First-principles data

PBE run on Mo2WSn6 [C222] (remark: doubtful: it includes the strain energy of another functional's geometry) finished: energy relative to the composition-weighted average of MoSn₂ and WSn₂ in their P6222 forms = -2.799 meV/atom